Calculated properties

When Ge1 Sb4 Si1 Zn2 (space group I-42m, no. 121) is calculated with PET-OMat-S (machine-learned potential), the incompressibility is 47 GPa.
When Ba2AuN (space group R-3m) is calculated with MACE-MPA-0 (machine-learned potential), the incompressibility is 36 GPa.
We ran PET-OMat-S (machine-learned potential) on Cd3 Hg2 Se6 Zn1 (space group P1, no. 1) and found that its incompressibility is 45 GPa.
We ran DFT (PBEsol) on Al1 Co2 Si1 (space group P4/mmm, no. 123) and found that its incompressibility is 219 GPa.
When I6 In1 K2 Tl3 (space group C2, no. 5) is calculated with PET-OMAD-S (machine-learned potential), the incompressibility is 15 GPa.
We ran HSE12s on PtAl4Ge (space group P4/mmm) and found that its incompressibility is 106 GPa.
When As1 Ba1 O6 Sb1 (space group P312, no. 149) is calculated with SevenNet-l3i5+D3(BJ) (machine-learned potential), the incompressibility is 97 GPa.
When Pb1 S3 Sn2 (space group P-3m1, no. 164) is calculated with DFT (PBEsol), the incompressibility is 61 GPa.
When Co1 Cu2 Se4 Si1 (space group I-42m, no. 121) is calculated with MACE-MPA-0 (machine-learned potential) (remark: not the ground state), the incompressibility is 64 GPa.
When Ge1 Mg2 Sb4 Si1 (space group I-4, no. 82) is calculated with DFT (PBEsol), the incompressibility is 45 GPa.
When Cd3ZnTe4 (space group Pmm2) is calculated with DFT (PBEsol), the incompressibility is 43 GPa.
When Al1 Cu1 Ni1 W1 (space group F-43m, no. 216) is calculated with EAM (force field), the incompressibility is 141 GPa.